Calculated properties

formula, space group, method, result
Rb3LaAc2O6, "C2/m, #12", r²SCAN, second-order elastic constant C46 0.6 GPa
NiCuAl2, "P4/mmm, #123", r²SCAN, second-order elastic constant C11 211 GPa; second-order elastic constant C12 131 GPa; second-order elastic constant C13 131 GPa; second-order elastic constant C33 202 GPa; second-order elastic constant C44 126 GPa; second-order elastic constant C66 125 GPa
Ti4Ru3Pd, Pmmm, r²SCAN, second-order elastic constant C44 48.6 GPa; second-order elastic constant C55 81.2 GPa; second-order elastic constant C66 78.0 GPa
FeSi, "P21/c, #14", r²SCAN, second-order elastic constant C11 364 GPa; second-order elastic constant C12 134 GPa; second-order elastic constant C13 106 GPa; second-order elastic constant C22 419 GPa; second-order elastic constant C23 123 GPa; second-order elastic constant C33 259 GPa
UVSe3, "Pnma, #62", r²SCAN, second-order elastic constant C44 21.7 GPa; second-order elastic constant C55 53.3 GPa; second-order elastic constant C66 48.8 GPa
C5H8N4O6, "P-1, #2", r2SCAN+rVV10, second-order elastic constant C24 14.4 GPa; second-order elastic constant C25 2.0 GPa; second-order elastic constant C26 -6.5 GPa; second-order elastic constant C34 14.7 GPa; second-order elastic constant C35 9.7 GPa; second-order elastic constant C36 0.6 GPa
C14H6K2O18Tb2, "P-1, #2", r2SCAN+rVV10, second-order elastic constant C45 -2.0 GPa; second-order elastic constant C46 6.7 GPa; second-order elastic constant C56 3.6 GPa
Mg6PdAu, "I4/mmm, #139", r²SCAN, second-order elastic constant C11 122 GPa; second-order elastic constant C12 17.4 GPa; second-order elastic constant C13 49.7 GPa; second-order elastic constant C33 53.5 GPa; second-order elastic constant C44 58.4 GPa; second-order elastic constant C66 16.7 GPa
LiTmSn, "P63mc, #186", r²SCAN, second-order elastic constant C11 123 GPa; second-order elastic constant C12 27.0 GPa; second-order elastic constant C13 33.1 GPa; second-order elastic constant C33 104 GPa; second-order elastic constant C44 54.2 GPa
PuCu2, "Imma, #74", r²SCAN, second-order elastic constant C11 154 GPa; second-order elastic constant C12 51.3 GPa; second-order elastic constant C13 74.7 GPa; second-order elastic constant C22 98.7 GPa; second-order elastic constant C23 65.3 GPa; second-order elastic constant C33 132 GPa
BaMn3Ti18O38, "P-1, #2", r2SCAN+U, second-order elastic constant C44 88.0 GPa; second-order elastic constant C55 91.3 GPa; second-order elastic constant C66 82.8 GPa; second-order elastic constant C14 -12.1 GPa; second-order elastic constant C15 -12.5 GPa; second-order elastic constant C16 -8.9 GPa
Sc2Os5B4, "Pbam, #55", r²SCAN, second-order elastic constant C11 493 GPa; second-order elastic constant C12 188 GPa; second-order elastic constant C13 204 GPa; second-order elastic constant C22 499 GPa; second-order elastic constant C23 165 GPa; second-order elastic constant C33 547 GPa
MnAlF5, Cmcm, r2SCAN+U, second-order elastic constant C44 67.0 GPa; second-order elastic constant C55 38.9 GPa; second-order elastic constant C66 29.9 GPa
Mg3MnS4, "P2/c, #13", r²SCAN, second-order elastic constant C11 155 GPa; second-order elastic constant C12 44.7 GPa; second-order elastic constant C13 43.4 GPa; second-order elastic constant C22 154 GPa; second-order elastic constant C23 43.3 GPa; second-order elastic constant C33 156 GPa
RuP2O7, "P-1, #2", r²SCAN, second-order elastic constant C44 78.0 GPa; second-order elastic constant C55 65.9 GPa; second-order elastic constant C66 41.3 GPa; second-order elastic constant C14 9.7 GPa; second-order elastic constant C15 17.8 GPa; second-order elastic constant C16 -29.2 GPa
CaY5Zn6, "Cmmm, #65", r²SCAN, second-order elastic constant C11 116 GPa; second-order elastic constant C12 21.8 GPa; second-order elastic constant C13 44.0 GPa; second-order elastic constant C22 115 GPa; second-order elastic constant C23 43.4 GPa; second-order elastic constant C33 93.0 GPa
Mn2P5O16, P2/c, r2SCAN+U, second-order elastic constant C11 119 GPa; second-order elastic constant C12 24.1 GPa; second-order elastic constant C13 12.1 GPa; second-order elastic constant C22 114 GPa; second-order elastic constant C23 16.0 GPa; second-order elastic constant C33 108 GPa
C5H6O4Zn, P2/c, r2SCAN+rVV10, second-order elastic constant C11 43.5 GPa; second-order elastic constant C12 15.4 GPa; second-order elastic constant C13 18.8 GPa; second-order elastic constant C22 44.8 GPa; second-order elastic constant C23 7.7 GPa; second-order elastic constant C33 30.5 GPa
Ca2LaZn2Ge2, "R-3m, #166", r2SCAN+rVV10, second-order elastic constant C11 131 GPa; second-order elastic constant C12 26.6 GPa; second-order elastic constant C13 16.0 GPa; second-order elastic constant C33 62.5 GPa; second-order elastic constant C44 15.1 GPa; second-order elastic constant C14 4.5 GPa
Ta4CS5, "C2/m, #12", r²SCAN, second-order elastic constant C11 176 GPa; second-order elastic constant C12 29.2 GPa; second-order elastic constant C13 28.5 GPa; second-order elastic constant C22 250 GPa; second-order elastic constant C23 68.3 GPa; second-order elastic constant C33 191 GPa
Ag2GaAl, C2/c, r²SCAN, second-order elastic constant C11 157 GPa; second-order elastic constant C12 63.7 GPa; second-order elastic constant C13 69.4 GPa; second-order elastic constant C22 172 GPa; second-order elastic constant C23 64.1 GPa; second-order elastic constant C33 118 GPa
CaLaIrO6, "P-31c, #163", r²SCAN, second-order elastic constant C11 193 GPa; second-order elastic constant C12 108 GPa; second-order elastic constant C13 86.2 GPa; second-order elastic constant C33 108 GPa; second-order elastic constant C44 53.5 GPa; second-order elastic constant C15 11.1 GPa
Ti5Pt6Zn, "Immm, #71", r²SCAN, second-order elastic constant C11 277 GPa; second-order elastic constant C12 161 GPa; second-order elastic constant C13 178 GPa; second-order elastic constant C22 315 GPa; second-order elastic constant C23 160 GPa; second-order elastic constant C33 276 GPa
Bi2TeO6, P21/c, r²SCAN, second-order elastic constant C46 6.4 GPa